DFT results

CoPt3 [Cmmm] was studied in r²SCAN, where its B0 equals 245 GPa.
Within r²SCAN+rVV10, La2SnSe [Cmcm, no. 63] is found to have a B0 of 66 GPa.
TbCuB5O10 [Ibam, no. 72] was studied in r²SCAN, where its B0 equals 139 GPa.
Within r²SCAN, YNi3ZnAl [P2/m, no. 10] is found to have a B0 of 134 GPa.
BaNd2NiO5 [Immm] was studied in r²SCAN+U, where its B0 equals 132 GPa.
V6C2N [P-31m, no. 162] was studied in r²SCAN, where its B0 equals 273 GPa.
Within r²SCAN, Fe4CuZn5 [P4/mmm, no. 123] is found to have a B0 of 135 GPa.
Sr2Ag2Zn15 [R-3m] was studied in r²SCAN, where its B0 equals 74 GPa.
Hf3CN2 [Immm, no. 71] was studied in r²SCAN, where its B0 equals 269 GPa.
Within r²SCAN+rVV10, C20H17ClN2O4 [P1, no. 1] is found to have a B0 of 15 GPa.
Ce2BiN [P4/nmm, no. 129] was studied in r²SCAN+rVV10, where its B0 equals 60 GPa.
Within r²SCAN, Y5Pd4In [P4/mmm, no. 123] is found to have a B0 of 88 GPa.
Within r²SCAN, BaYBO4 [P21/m, no. 11] is found to have a B0 of 81 GPa.
Pd4CuGa [Cmmm, no. 65] was studied in r²SCAN, where its B0 equals 175 GPa.
ErNiSi2 [Cmcm, no. 63] was studied in r²SCAN, where its B0 equals 136 GPa.
Within r²SCAN, La2Y3Ir2 [C2/m] is found to have a B0 of 45 GPa.